Computed values

aqueous cleavage of the Si-H bond of Si(OH)-H on an edge of a ten-atom cage cut from silicon and capped with H, as on a (100) face (a cluster model of silicon) by acid hydrolysis with H3O⁺, 3 further explicit waters, etchant at 1 mol/L, direct path with no adduct
functional: PBE0-D3(BJ)/SMD//B3LYP-D4
remark: this method missed its lab check; probably too high, as the hydronium must stay beside the bond
Gibbs free energy barrier at 25 °C (largest rise from the reactants or any preceding minimum): 111.6 kJ/mol
log10 of the Eyring rate constant per bond (s⁻¹) at 25 °C and 1 M etchant: -6.8

wet-etch cleavage of the Si-C bond of SiF3-C2H5 by F⁻ in water (cluster stand-in for an as-deposited or plasma-exposed low-k film), 3 further explicit waters, etchant at 1 mol/L, an alternative to the lowest path found, associative path
functional: PBE0-D3(BJ)/SMD//B3LYP-D4
remark: this method missed its lab check
Gibbs free energy barrier at 25 °C (largest rise from the reactants or any preceding minimum): 138.5 kJ/mol

aqueous cleavage of the Si-N bond of Si(OPO(OH)2)(OH)2-NHSiH3 (a cluster model of nitride in phosphoric acid) by H2PO4⁻, 3 further explicit waters, etchant at 1 mol/L, associative path
functional: LC-ωPBE-D3(BJ)/SMD//B3LYP-D4
remark: this method missed its lab check; ωB97M-V's Si-N barriers are far below those from measured etch rates
Gibbs free energy barrier at 25 °C (largest rise from the reactants or any preceding minimum): 35.7 kJ/mol
log10 of the Eyring rate constant per bond (s⁻¹) at 25 °C and 1 M etchant: 6.5

the aqueous cleavage of the Hf-O bond of Hf(OSiH3)2(OH)-OSiH3 (a cluster model of a silicate of Hf) by HCl, 3 further explicit waters, etchant at 1 mol/L, its parts already together, a path on which the metal first binds the new group
functional: LC-ωPBE-D3(BJ)/SMD//B3LYP-D4
remark: this method missed its lab check; the metal has fewer neighbors than in many solids, so may react far more easily than its film; the metal may hold too few waters; ωB97M-V's barriers on metals are below measured ones; forms with a further bridge, which can be much lower, were left out
Gibbs free energy barrier at 25 °C (largest rise from the reactants or any preceding minimum): 66.4 kJ/mol
log10 of the Eyring rate constant per bond (s⁻¹) at 25 °C and 1 M preassociated etchant: 1.2

Sn–O bond cleavage in Sn(OH)3-OSn(OH)3 (a cluster model of SnO2) by HF in aqueous solution, 6 further explicit waters, etchant at 1 mol/L, a path on which the metal first binds the new group
functional: ωB97M-V/SMD//B3LYP-D4
remark: this method missed its lab check; the vibrations don't confirm a saddle; the metal has fewer neighbors than in many solids, so may react far more easily than its film; the metal may hold too few waters; ωB97M-V's barriers on metals are below measured ones; forms with a further bridge, which can be much lower, were left out
Gibbs free energy barrier at 25 °C (largest rise from the reactants or any preceding minimum): 56.6 kJ/mol
log10 of the Eyring rate constant per bond (s⁻¹) at 25 °C and 1 M etchant: 2.9

oxidation of the Ge–H bond in the SiGe cluster model Ge(GeH3)(SiH3)2–H by H2O2 in aqueous solution, 3 further explicit waters, etchant at 1 mol/L, one-step oxidation
functional: PBE0-D3(BJ)/SMD//B3LYP-D4
remark: this method missed its lab check; B3LYP-D4 and ωB97M-V disagree, so the saddle may be misplaced; ωB97M-V's barriers for Ge and SiGe are far above those from measured etch rates
Gibbs free energy barrier at 25 °C (largest rise from the reactants or any preceding minimum): 123.3 kJ/mol
log10 of the Eyring rate constant per bond (s⁻¹) at 25 °C and 1 M etchant: -8.8

In–P bond oxidation in In(OH)2(H2O)-PH2 (InP cluster model) by aqueous H2O2, 1 further explicit water, etchant at 1 mol/L, multistep oxidation
functional: PBE0-D3(BJ)/SMD//B3LYP-D4
remark: this method missed its lab check; the metal has fewer neighbors than in many solids, so may react far more easily than its film; the metal may hold too few waters; ωB97M-V's barriers on metals are below measured ones
Gibbs free energy barrier at 25 °C (largest rise from the reactants or any preceding minimum): 109.8 kJ/mol
log10 of the Eyring rate constant per bond (s⁻¹) at 25 °C and 1 M etchant: -6.4

reaction of Si(OH)3-OH with the HF2⁻ ion in water that breaks the Si-O bond, 2 further explicit waters, etchant at 1 mol/L, associative path
functional: ωB97M-V/SMD//B3LYP-D4
remark: this method missed its lab check
Gibbs free energy barrier at 25 °C (largest rise from the reactants or any preceding minimum): 41.7 kJ/mol
log10 of the Eyring rate constant per bond (s⁻¹) at 25 °C and 1 M etchant: 5.5
log10 k_Eyring (second order, per bond, k in L mol⁻¹ s⁻¹, dilute limit, 25 °C): 5.5

wet-chemical oxidation of silicon by an aqueous NH3/H2O2 mixture as modeled at the Si-Si bond of the Si(SiH3)3-SiH3 cluster, 3 further explicit waters, etchant at 1 mol/L, its parts already together, multistep oxidation
functional: r2SCAN-D4/SMD//B3LYP-D4
remark: this method missed its lab check
Gibbs free energy barrier at 25 °C (largest rise from the reactants or any preceding minimum): 59.4 kJ/mol
log10 of the Eyring rate constant per bond (s⁻¹) at 25 °C and 1 M preassociated etchant: 2.4

acetolysis of the Si-N bond of the silicon nitride cluster model Si(OH)3-N(SiH3)2 by acetic acid in aqueous solution, 3 further explicit waters, etchant at 1 mol/L, associative path
functional: ωB97M-V/SMD//B3LYP-D4
remark: this method missed its lab check; ωB97M-V's Si-N barriers are far below those from measured etch rates
Gibbs free energy barrier at 25 °C (largest rise from the reactants or any preceding minimum): 80.5 kJ/mol
log10 of the Eyring rate constant per bond (s⁻¹) at 25 °C and 1 M etchant: -1.3
log10 k_Eyring (second order, per bond, k in L mol⁻¹ s⁻¹, dilute limit, 25 °C): -1.3

the aqueous cleavage of the Si-N bond of SiF3-NHSiH3 (a cluster model of silicon nitride) by OH⁻, 6 further explicit waters, etchant at 1 mol/L, an alternative to the lowest path found, associative path
functional: ωB97M-V/SMD//B3LYP-D4
remark: this method missed its lab check; ωB97M-V's Si-N barriers are far below those from measured etch rates
Gibbs free energy barrier at 25 °C (largest rise from the reactants or any preceding minimum): 64.1 kJ/mol

H2O attack on the Si–Si bond of the silicon model cluster SiH3–SiH3 in aqueous solution, no further explicit waters, etchant at 1 mol/L, direct path with no adduct
functional: LC-ωPBE-D3(BJ)/SMD//B3LYP-D4
remark: this method missed its lab check
Gibbs free energy barrier at 25 °C (largest rise from the reactants or any preceding minimum): 191.1 kJ/mol
log₁₀(k_TST/s⁻¹) per bond (pure H₂O, 25 °C): -20.7